First-principles data

r2SCAN+rVV10 run on (101) surface of α-cristobalite SiO₂ with 4.9 Q³ silanols/nm², band of the O-H stretch of OH bonded to Si (the higher in wavenumber of 2 such; one mode per cell) at the reacting site after the step O-SiMe3* + Al2Me6 → O-Al2Me5* + SiMe4 (earlier: SiMe3(NMe2) binds at O-H and loses NMe2 as HNMe2), A_cell = 1.6 nm² (remark: such values missed their lab check in r2SCAN+rVV10; the product may have lower forms) finished: harmonic normal-mode frequency = 3844 cm^-1, Morse estimate of the anharmonic vibrational wave number = 3658 cm^-1, harmonic band position after H → D exchange = 2799 cm^-1